Simulation summary

ferroelectric LiNbO<sub>3</sub>, O-site Se (Se<sub>O</sub>), 1 in 24 by r2SCAN0 (remark: doubtful: the cell isn't fully relaxed) => calculated max. energy gap near E<sub>F</sub> 3.732 eV, calculated gap between the highest occupied and lowest unoccupied levels 3.732 eV; vs experiment: undoped LiNbO3 (R3c): band gap = 4.0 eV (approximate)
PoSr (Fm-3m, cubic) by PBEsol => Voigt–Reuss–Hill shear modulus 19.01 GPa, aggregate Young's modulus Y (VRH) 47.55 GPa, elastic constant C<sub>11</sub> 76.92 GPa, elastic constant C<sub>12</sub> 9.24 GPa, elastic constant C<sub>44</sub> 12.66 GPa, ν<sub>H</sub> 0.251
AsAuBaPtSb (P4/nmm, tetragonal) by PBEsol => D(E) averaged from about 0.4 eV below to about 0.4 eV above E<sub>F</sub> 0.330 states/eV per atom
Cu<sub>2</sub>HfSSe<sub>2</sub>(001) (C2/m, monoclinic), 19.9 Å film by r²SCAN => E<sub>surf</sub> 0.4 J/m2